Calculated properties

| Compound | Space group | System | Theory | Remark | Transition level ε(-/+) measured from the VBM [eV] | Pressure dependence of the (+1/-1) level above EV, d(ET − EV)/dP [meV/GPa] | Pressure coefficient of the energy separation from the (+1/-1) level up to the CBM [meV/GPa] |
|---|---|---|---|---|---|---|---|
| zinc-blende Si0.5Ge0.5 | F-43m, #216 | interstitial hydrogen complexed with interstitial oxygen (H(i)–O(i)), ordered alloy, ground-state structure in each charge state | DFT-HSE06 | not checked against measurements | 0.67 | -16 | -2 |